Within DFT-PBEsol, monoclinic CsRbPbZn2S4 (Cm) is found to have a calculated band gap of 1.52 eV.
tetragonal LiCd2AlS4 (I-42m) was studied in r2SCAN+rVV10+SOC, where its mean electron effective mass equals 0.25 m_e.
Within GFN1-xTB (tight binding), Ga4AlP5 (I-4) (remark: without LO-TO splitting) is found to have a highest zone-center phonon frequency of 379 cm-1.
Within DFT-PBEsol, orthorhombic Ba2LiO3 (Immm) (remark: without LO-TO splitting) is found to have a highest zone-center phonon frequency of 432 cm-1.
cubic Pb3SnO (Pm-3m) was studied in DFT-r2SCAN, where its volume equals 25.7 Å³/atom.
Si4C3Ge (Pmm2) (+1% biaxial strain in the (001) plane) was studied in r2SCAN+SOC, where its density of states within about 0.2 eV of the Fermi level equals 0.091 states/eV per atom and its mean in-plane stress, positive in tension equals 3.033 GPa.
Within AM05, CsZnScF6 (P312) is found to have a calculated smallest direct gap of 5.615 eV.
Within MACE-MPA-0 (machine-learned potential), trigonal Sn2TiO4 (P-3m1) is found to have a bulk modulus of 65 GPa.
Within DFT-r2SCAN, tetragonal ZrNbN2 (P4/mmm) is found to have a density of states within about 0.4 eV of the Fermi level of 0.438 states/eV per atom.
Within DFT-HSE06, cubic ZrCuIn (F-43m) is found to have a calculated band gap of 0.00 eV.
Within r2SCAN+rVV10, orthorhombic PtNiCuAl3 (Amm2) is found to have a volume of 13.2 Å³/atom.
Within DFT-r2SCAN, orthorhombic caesium nitrite (Imm2) is found to have a volume of 25.5 Å³/atom.
Within DFT-HSE06, HfThF8 (I-4m2) is found to have a volume of 14.3 Å³/atom.
Na2In3Cl5 (C2/m) was studied in DFT-PBEsol, where its hole mass (harmonic mean over directions) equals 0.728 m_e, its shear modulus (Hill average) equals 6.43 GPa, its Young's modulus (Hill average) equals 17.21 GPa, its highest zone-centre vibration of the computed cell equals 192.7 cm⁻¹, its Poisson's ratio (Hill average) equals 0.338 and its longitudinal speed of sound in a polycrystal equals 2.727 km/s.
Within optB88-vdW, monoclinic NbSi3C4 (Cm) is found to have a density of states within about 0.2 eV of the Fermi level of 0.359 states/eV per atom.
tetragonal K2InH5 (P4/mmm) was studied in vdW-DF3-opt1, where its bulk modulus equals 19 GPa.
cubic PdInSn (F-43m) was studied in DFT-r2SCAN, where its density equals 8.510 g/cm³, its mean distance to the nearest neighbour equals 2.782 Å, its lattice constant a equals 6.426 Å and its mean distance from the In site to its 4 nearest neighbours equals 2.782 Å.
tetragonal Al5P4Sb (I-4) (under biaxial strain of -1.5% in the (001) plane) was studied in PET-OMAD-S (machine-learned potential), where its volume equals 21.6 Å³/atom.
Within r2SCAN0, trigonal YSc4GaN6 (P-3m1) is found to have a calculated band gap of 2.17 eV.
Within HISS+SOC, trigonal LiBiCl6 (P312) is found to have a calculated band gap of 2.44 eV.
orthorhombic Rb4AlGa3Si2Ge2 (Imm2) (+1.6% [001] uniaxial strain) was studied in r2SCAN-L, where its calculated band gap equals 0.27 eV.
rhombohedral ZrW2N3 (R32) was studied in HSE03+SOC, where its density of states within about 0.4 eV of the Fermi level equals 0.309 states/eV per atom.
orthorhombic WTi2Ru5 (Fmm2) was studied in PET-OMAD-S (machine-learned potential) (remark: without LO-TO splitting), where its highest zone-center phonon frequency equals 303 cm-1.
Within AM05, orthorhombic ZrPtGeSi (Pmn21) is found to have a volume of 16.4 Å³/atom.
Sc6Al2BO (Fm-3m) was studied in DFT-PBEsol, where its density of states within about 0.2 eV of the Fermi level equals 0.345 states/eV per atom, its shear modulus (Hill average) equals 76.57 GPa, its Young's modulus (Hill average) equals 182.2 GPa, its elastic constant C11 equals 207.6 GPa, its elastic constant C12 equals 42.88 GPa and its elastic constant C44 equals 72.94 GPa.
Within DFT-PBEsol, Ga4SnSb2Te (I-42m) (remark: doubtful: the gap is so narrow that the bands may be crossed or inverted) is found to have a calculated smallest direct gap of 0.016 eV.
tetragonal W2MoPt (P4/mmm) was studied in DFT-r2SCAN, where its density equals 17.62 g/cm³, its mean distance to the nearest neighbour equals 2.796 Å, its lattice constant a equals 3.973 Å, its lattice constant c equals 3.934 Å and its mean distance from the Mo site to its 12 nearest neighbours equals 2.800 Å.
Within PET-OMAD-S (machine-learned potential), cubic Cd6Si2N (Fm-3m) is found to have a bulk modulus of 77 GPa.
Within DFT-PBEsol, layered hexagonal MgMoN2 (under biaxial strain of +1.6% in the (11-20) plane) is found to have a calculated smallest direct gap of 1.573 eV.
Within MS2, tetragonal HfPtPd2 (P4/mmm) is found to have a density of states within about 0.2 eV of the Fermi level of 0.157 states/eV per atom and a mean Fermi velocity of 3.797 10⁵ m/s.
SrAu2GeS2Se2 (C2) was studied in DFT-HSE06, where its calculated band gap equals 1.95 eV.
Within DFT-r2SCAN, NbPt (P4/mmm) (remark: without LO-TO splitting) is found to have a highest zone-center phonon frequency of 188 cm-1.